{"formula": "bare Mo(110)", "case": "ordered monolayer of the carboxylic acid C8H8O2 (R-COOH → RCOO* + ½ H2, R = benzyl)", "xc": "r2SCAN+rVV10 on rev-vdW-DF2 geometries", "remark": "this kind of calculation missed its lab check; at one density or more, a carboxylate has bent over, and binds through its carbon too", "packing density with the lowest energy per molecule (out of 3.58, 4.09 and 4.77) [molecules/nm²]": 3.58}
{"formula": "clean (110) facet of NiAl", "case": "ordered monolayer of the alcohol C18H38O (R-OH → RO* + ½ H2, R = octadecyl)", "xc": "BEEF-vdW on rev-vdW-DF2 geometries", "remark": "this kind of calculation missed its lab check", "packing density with the lowest energy per molecule (out of 3.46 and 4.33) [molecules/nm²]": 3.46}
{"formula": "bare GaN(10-10)", "case": "ordered monolayer of the phosphonic acid C12H27O3P (R-PO(OH)2 → RPO3H* + H*, R = dodecyl, H* on a surface anion)", "xc": "optB88-vdW on rev-vdW-DF2 geometries", "remark": "this kind of calculation missed its lab check; at one density or more, protons moved, so the layer isn't quite the equation's product", "packing density with the lowest energy per molecule (out of 2.43, 3.04 and 4.06) [molecules/nm²]": 3.04}
{"formula": "bare Al(111) surface", "case": "ordered monolayer of the phosphonic acid C4H11O3P (R-PO(OH)2 → RPO3* + H2, R = butyl)", "xc": "rev-vdW-DF2", "remark": "this kind of calculation missed its lab check; at one density or more, the molecules pull a cation off the surface, and may etch it", "packing density with the lowest energy per molecule (out of 3.63, 4.15 and 4.84) [molecules/nm²]": 4.84}